Computed values

r2SCAN on r2SCAN+rVV10 geometries run on clean Mo(110) surface, C atom (bonded to 2 H, O and C; one of 4 alike) of intact adsorbed Hf(OEt)4, coverage 0.65 per nm² finished: Bader charge of C (ground state) = 0.49 e, Bader charge of C (with the core hole, counting its charge) = -0.59 e, adsorbate's gain of Bader electrons with the core hole (which overstates the charge transfer) = 0.52, range of the initial-state C 1s shifts over the like atoms (highest less lowest) = 0.28 eV
r2SCAN on r2SCAN+rVV10 geometries run on clean NiSi(010) surface (indexed in Pnma with b as the shortest axis), C atom (bonded to 3 H and C; one of 9 alike) of intact adsorbed Ta(NtBu)(NEt2)3, coverage 0.44 per nm² (remark: the thin slab distorts; the surface is metastable, as it has a lower form) finished: Bader charge of C (ground state) = -0.03 e, Bader charge of C (with the core hole, counting its charge) = -1.11 e, adsorbate's gain of Bader electrons with the core hole (which overstates the charge transfer) = 0.37, range of the initial-state C 1s shifts over the like atoms (highest less lowest) = 0.48 eV
r2SCAN on r2SCAN+rVV10 geometries run on Cl–Si(100)(2×1) with one Si–Cl bond per dimer atom, C atom (in CH3; bonded to 3 H, and to Si of the surface) of reacted AlMeCl2 (split into AlCl3 (with Cl from the slab, with no bond to the surface) and CH3 (on Si)), coverage 0.85 per nm² (remark: other products may be lower) finished: Bader charge of C (ground state) = -0.81 e, Bader charge of C (with the core hole, counting its charge) = -1.48 e, adsorbate's gain of Bader electrons with the core hole (which overstates the charge transfer) = 0.30
r2SCAN on r2SCAN+rVV10 geometries run on bare (001) surface of monoclinic HfO₂, C atom (in C4H10Al; bonded to 3 H and C; one of 2 alike) of reacted AlEt3 (split into C4H10Al (on Hf and O) and C2H5 (on Hf)), coverage 0.95 per nm² (remark: the surface is metastable, as it has a lower form; other products may be lower) finished: Bader charge of C (ground state) = 0.08 e, Bader charge of C (with the core hole, counting its charge) = -1.05 e, adsorbate's gain of Bader electrons with the core hole (which overstates the charge transfer) = 0.12, range of the initial-state C 1s shifts over the like atoms (highest less lowest) = 0.07 eV